First-principles data

We ran HSEsol on ordered Pd3Te0.5Se3.5 (space group Cm, monoclinic) and found that its density of states N(E) averaged over approximately EF ± 0.4 eV is 0.316 states/eV per atom.

When Tl-2212 (Ba2CaCu2Tl2O8) (under 4 GPa pressure) is calculated with DFT-r2SCAN, the density of states N(E) averaged over approximately EF ± 0.4 eV is 0.142 states/eV per atom.

We ran DFT-PBEsol on RbLiIrCl6 (space group P312) and found that its density of states N(E) averaged over approximately EF ± 0.4 eV is 0.627 states/eV per atom, its spin polarization P close to the Fermi level is -32.20 % and its largest local spin magnetic moment μ_spin is 0.567 Bohr magnetons.

When FeCo9Pt2 (space group P3m1, trigonal) (+2% (11-20) biaxial strain) is calculated with DFT-PBEsol, the density of states N(E) averaged over approximately EF ± 0.4 eV is 0.978 states/eV per atom, the spin polarization P close to the Fermi level is -56.91 %, the largest local spin magnetic moment μ_spin is 2.702 Bohr magnetons, the energy difference ΔE with respect to the unstrained lattice is 11.98 meV/atom and the direction-averaged in-plane stress σip (positive for tension) is 7.982 GPa.

When Sc6Ru4FeCo (space group P4/mmm) (+3% uniaxial strain along [100], other dimensions held) is calculated with DFT-r2SCAN, the density of states N(E) averaged over approximately EF ± 0.4 eV is 0.706 states/eV per atom, the spin polarization P close to the Fermi level is -27.90 % and the largest local spin magnetic moment μ_spin is 2.836 Bohr magnetons.

When YNi4Si6 (space group I-42m, tetragonal) (using the YRu4Si6 cell parameters) is calculated with vdW-DF-cx, the density of states N(E) averaged over approximately EF ± 0.4 eV is 0.474 states/eV per atom.

We ran vdW-DF2 on Pt5Ni3 (space group P4/mmm, tetragonal) (AFM, alternating (110) planes) and found that its density of states N(E) averaged over approximately EF ± 0.4 eV is 1.655 states/eV per atom and its largest local spin magnetic moment μ_spin is 0.258 Bohr magnetons.

We ran DFT (LDA) on InBAs2 (space group Cm) and found that its density of states N(E) averaged over approximately EF ± 0.4 eV is 0.119 states/eV per atom.